DFT results

## Si–N bond cleavage in Si(NHSiH3)F2-NHSiH3 (a silicon nitride cluster model) by OH⁻ with N(CH3)4⁺ in aqueous solution, 3 extra explicit H2O, [preassociated etchant] = 1 M, associative mechanism
r2SCAN-D4/SMD//B3LYP-D4 results
remark: this method missed its lab check; in ωB97M-V/SMD it lies below a neighboring minimum, so is no barrier from that side; the vibrations don't confirm a saddle
Gibbs energy of the first transition state relative to the separated reactants (Si-O forms and H transfer, 25 °C): 21.4 kJ/mol

## Si(OH)2F-CH3 + H2O2 reaction in water (Si–C bond oxidation, low-k OSG cluster model), 3 additional explicit water molecules, 1 M etchant, stepwise oxidation
ωB97M-V/C-PCM//B3LYP-D4 results
remark: this method missed its lab check; in ωB97M-V/SMD it lies below a neighboring minimum, so is no barrier from that side
Gibbs energy of the first transition state relative to the separated reactants (Si-O forms and H transfer, 25 °C): 61.8 kJ/mol

## Sn-O bond breaking by H2O2(aq), without O-O scission, in SnO2 modeled as a Sn(OH)3-OSn(OH)3 cluster, explicit solvation by 3 further H2O, 1 mol dm⁻³ etchant, mechanism in which the metal first coordinates the new ligand
ωB97M-V/SMD//B3LYP-D4 results
remark: this method missed its lab check; no saddle was found, so a constrained structure stands in for it; includes the metal's uptake of water; the metal may hold too few waters; forms with a further bridge, which can be much lower, were left out
Gibbs energy of the first transition state relative to the separated reactants (Sn-O forms, 25 °C): -58.8 kJ/mol

## oxidation of the Si-H bond of Si(SiH3)2(OH)-H by H2O2 in F⁻-containing aqueous solution, Si(SiH3)2(OH)-H modelling Si, stepwise oxidation by 1 molar preassociated etchant with 3 added explicit waters
ωB97M-V/C-PCM//B3LYP-D4 results
remark: this method missed its lab check; in ωB97M-V/SMD it lies below a neighboring minimum, so is no barrier from that side
Gibbs energy of the first transition state relative to the separated reactants (Si-O forms and H transfer, 25 °C): 41.8 kJ/mol

## the aqueous cleavage of the Si-H bond of SiH(SiH3)2-H (a cluster model of silicon) by HF, 4 further explicit waters, etchant at 1 mol/L, associative path
ωB97M-V/SMD//B3LYP-D4 results
remark: this method missed its lab check; no saddle was found, so a constrained structure stands in for it
Gibbs energy of the first transition state relative to the separated reactants (Si-F forms, 25 °C): 76.6 kJ/mol

## Si–Si bond oxidation by H2O2 in the presence of HF in water (SiHF2-SiH3 cluster model of Si), stepwise oxidation by 1 molar preassociated etchant with 3 added explicit waters
LC-ωPBE-D3(BJ)/SMD//B3LYP-D4 results
remark: this method missed its lab check; in ωB97M-V/SMD it lies below a neighboring minimum, so is no barrier from that side
Gibbs energy of the first transition state relative to the separated reactants (Si-O forms and H transfer, 25 °C): 36.4 kJ/mol

## the aqueous cleavage of the Sn-O bond of Sn(OH)3-OGa(OH)2(H2O) (a cluster model of an oxide of In, Ga, Zn or Sn, such as IGZO or ITO) by HF, 3 further explicit waters, etchant at 1 mol/L, a path on which the metal first binds the new group
LC-ωPBE-D3(BJ)/SMD//B3LYP-D4 results
remark: this method missed its lab check; includes the metal's uptake of water; the metal may hold too few waters; forms with a further bridge, which can be much lower, were left out
Gibbs energy of the first transition state relative to the separated reactants (Sn-F forms and H transfer, 25 °C): -34.5 kJ/mol
Gibbs energy of the second transition state relative to the separated reactants (Sn-O breaks and H transfer, 25 °C): -45.3 kJ/mol

## the aqueous cleavage of the Ge-H bond of GeH(GeH3)2-H (a cluster model of germanium) by NH2O⁻, 3 further explicit waters, etchant at 1 mol/L, associative path
LC-ωPBE-D3(BJ)/SMD//B3LYP-D4 results
remark: this method missed its lab check; no saddle was found, so a constrained structure stands in for it
Gibbs energy of the first transition state relative to the separated reactants (Ge-O forms, 25 °C): 75.9 kJ/mol

## Si–O bond cleavage in SiF3-OSiH3 (a cluster model of SiO2) by F⁻ in aqueous solution, 1 explicit waters beyond the reactants, c(etchant) = 1 mol/L, associative
PBE0-D3(BJ)/SMD//B3LYP-D4 results
remark: this method missed its lab check; no saddle was found, so a constrained structure stands in for it; with so few waters the separated reactants lie too high, so the etchant seems too reactive
Gibbs energy of the first transition state relative to the separated reactants (Si-O forms and H transfer, 25 °C): 29.5 kJ/mol

## the aqueous cleavage of the Ga-N bond of Ga(OH)2(H2O)-NHGa(OH)2(H2O) (a cluster model of GaN) by NH2OH (by its O), 3 further explicit waters, etchant at 1 mol/L, a path on which the metal first binds the new group
ωB97M-V/SMD//B3LYP-D4 results
remark: this method missed its lab check; includes the metal's uptake of water; the metal may hold too few waters; forms with a further bridge, which can be much lower, were left out
Gibbs energy of the first transition state relative to the separated reactants (Ga-O forms, 25 °C): 18.1 kJ/mol

## SiF3-CH2F cluster (modelling a low-k film, as deposited or after a plasma) undergoing Si-C bond cleavage by OH⁻ in water, extra explicit waters: 3, etchant: 1 M, mechanism: associative
PBE0-D3(BJ)/SMD//B3LYP-D4 results
remark: this method missed its lab check; no saddle was found, so a constrained structure stands in for it
Gibbs energy of the first transition state relative to the separated reactants (Si-O forms and H transfer, 25 °C): 35.6 kJ/mol

## the aqueous cleavage of the Si-O bond of SiF2-O in the ring SiF2O(SiH2O) (a cluster model of strained SiO2) by HF with H3O⁺, 3 further explicit waters, etchant at 1 mol/L, its parts already together, associative path
LC-ωPBE-D3(BJ)/SMD//B3LYP-D4 results
remark: this method missed its lab check; in ωB97M-V/SMD it lies below a neighboring minimum, so is no barrier from that side
Gibbs energy of the first transition state relative to the separated reactants (Si-F forms and H transfer, 25 °C): 37.6 kJ/mol
Gibbs energy of the second transition state relative to the separated reactants (Si-O breaks and H transfer, 25 °C): -39.8 kJ/mol